According to r²SCAN, the recoil ejection of O from the surface of chlorinated m-HfO2(-111) with 2.3 terminal Cl and 6.9 bridging Cl per nm² (O atom 2.20 Å below the topmost atom, with 3 O-Hf bonds to the surface, recoil along the outward surface normal, 1.31 nm² cell, 0 K) (remark: not checked against measurements) has a neutral O removal energy at frozen geometry of 9.23 eV.